When MoCl5 adsorbed on a full inhibitor layer of (dimethylamino)trimethylsilane (bound by SiMe3(NMe2) → SiC3H9* + C2H6N*; 1.1 per nm²), less one molecule per cell, on (2×2) oxygen-covered Ru(0001) surface (¼ ML in threefold hcp sites) (slab cell with a surface area of 1.76 nm²) is calculated with transition-state theory on rev-vdW-DF2//r2SCAN+rVV10 (remark: not checked against measurements; with estimated vibrations), the activation energy of non-dissociative desorption at 400 °C (Arrhenius) is 3.83 eV, the lg(k_des/s⁻¹), molecular desorption, T = 250 °C is -18.2, the lg(k_des/s⁻¹), molecular desorption, T = 400 °C is -10.0 and the lg(k_des/s⁻¹), molecular desorption, T = 550 °C is -4.7.
When the reaction O-H* + Ru(PhEt)(Et-chd) → O-Ru(PhEt)(Et-chd·H)* (Ru(PhEt)(Et-chd) = (1-ethyl-1,4-cyclohexadiene)(ethylbenzene)ruthenium) on TiN(111) with a full monolayer of O at the next-layer N lattice sites and 1/3 ML H bonded to O (slab cell with a surface area of 0.93 nm²) is calculated with rev-vdW-DF2//r2SCAN+rVV10 (remark: not checked against measurements), the energy of the adsorbed products relative to the separated reactants is -0.28 eV.